Computed values

v2-sregTM predicts that CoCuF4 (Cmmm) (1 + 1 superlattice) has a mean density of states in a window of roughly ±0.4 eV centred on EF of 0.326 states/eV per atom, a near-EF spin polarization of -96.90 % and a maximum site-projected spin moment of 2.803 μ_B.
GGA-PBEsol predicts that the Ti-Co-Cu-Ga compound TiCo₂CuGa₂ (No. 38) has a mean density of states in a window of roughly ±0.4 eV centred on EF of 0.598 states/eV per atom.